Simulation summary

A free-standing 1.23 nm thick (111) film of CoSi2 (Fm-3m) (12 atomic layers, both faces Si-terminated and cut 0.77 Å above the next Co layer, with 8.2 Cl atoms/nm² adsorbed in an ordered layer on the top face, 300 K, current along [10-1]) was studied in RPBE on rescaled r²SCAN geometries (remark: not checked against measurements), where its conductance per unit width in the ballistic limit equals 10.9 G₀/nm, its ballistic Landauer conductance per cross-sectional area G/A equals 0.678 ×10¹⁵ S/m², its ballistic G/A as a fraction of the bulk value equals 0.866, its σ/σ_bulk in the constant relaxation time approximation with τ = τ_bulk equals 0.662 and its fraction of the adsorbate-free film's ballistic conductance along the same lattice direction equals 0.812. initially bare amorphous HfO2, after replacing 5.0 O per nm² by 2 Br each (1.20 nm² cell) was studied in r²SCAN+rVV10 (remark: a rebuilt layer, which a real surface needn't reach; from a provisional projection; one patch of a glass that a learned potential made), where its Br-Hf ICOHP (avg.), added Br attached to 2 Hf equals -3.03 eV and its average covalent bond order ICOBI between Br and Hf for newly added Br bonded to 2 Hf equals 0.51. gaseous NiH(EtCp) was studied in PBE0-D3(BJ)//ωB97X-D3(BJ) (remark: the singlet is spin-contaminated, so the true gap may be twice this), where its ES − ET equals 35.5 kJ mol⁻¹. Within r²SCAN+rVV10, initially clean monoclinic ZrO2(-111) with 0.8 O atoms per nm² replaced by S (in-plane supercell area: 1.33 nm2) is found to have a mean Bader charge per added sulfur atom bonded to 3 Zr of -1.22 e and a mean S-Zr bond distance for added S coordinated to 3 Zr of 2.638 Å.